| compound | symmetry | theory | remark | result |
|---|---|---|---|---|
| Fm-3m ZrN(100) on P21/m HfTe3(001) | - | r2SCAN+rVV10 | - | W_sep 1.38 J m-2; shortest interatomic distance across the interface 3.09 Å; work function difference (film minus the substrate) -2.94 eV |
| MgBe2N2 | P-3m1 | vdW-DF-cx | - | calculated Eg (direct) 5.04 eV |
| Ir(111)/Ta2O5(111) (B-type pentoxide structure) | - | r2SCAN+rVV10 with HSE06 band edges | - | ΦBn 1.55 eV |
| Sc2Ti13Re4Os2B18 | Cmmm | PBEsol | - | net magnetization 0.00 μB/atom |
| (10-12)-oriented Y3P surface | P63/mmc | PBEsol | - | work function φ 3.18 eV |
| Fm-3m Au(111) on P63/mmc WS2(0001) | - | r2SCAN+rVV10 | - | shortest interatomic distance across the interface 2.98 Å; interfacial dipole shift 0.630 eV |
| Cu(100)/ferroelectric orthorhombic HfO2(100) contact | - | r2SCAN+rVV10 with HSE06 band edges | this method failed a lab check: a barrier's change between two metals on one substrate | ΦBn 1.63 eV; ΦBp 4.41 eV |
| 1L-PdSe2/WSi2(110) interface | - | r2SCAN+rVV10 with HSE06 band edges | the sheet didn't stay whole; this method failed a lab check: a barrier's change between two contacts, against spectra | ΦBn 0.798 eV; ΦBp 1.45 eV |
| P-3m1 Ba3MgNb2O9(0001) on R-3m Al4C3(0001) | - | r2SCAN+rVV10 | - | W_sep 1.07 J m-2; shortest interatomic distance across the interface 1.92 Å; interfacial dipole shift -1.98 eV |
| junction between β-Ga2O3 and β-Al1.25In0.25Ga0.5O3, coherently strained to (001)-oriented β-Ga2O3 | - | a dielectric-dependent hybrid + SOC | - | conduction band offset (second layer relative to the first layer) 0.651 eV; calculated energy gap of the first layer 5.04 eV; calculated energy gap of the second layer 5.92 eV |
| I4/mmm SnF4(001) on I4/mmm KrF2(112) | - | r2SCAN+rVV10 with HSE06 band edges | - | valence band offset (film relative to the substrate) -1.71 eV; conduction band offset (film relative to the substrate) -0.805 eV |
| MgO(100)/ThOTe(001) stack | - | r2SCAN+rVV10 | - | W_sep 0.323 J m-2; shortest interatomic distance across the interface 3.31 Å; interfacial dipole shift 0.102 eV |